## MnCu2Al Heusler alloy [Fm-3m]
AM05 results
DOS within ~0.2 eV of EF: 0.344 states/eV per atom
mean carrier speed at the Fermi energy: 7.347 10⁵ m/s
spin polarization near EF: -0.66 %
largest local spin magnetic moment μ_spin: 3.308 Bohr magnetons
measured: ordered moment 4 μB (Heusler, for Mn)

## In2AlBAs4 [Amm2]
DFT-r2SCAN results
lowest ω_opt(Γ) (< 0 if imaginary): 47.77 1/cm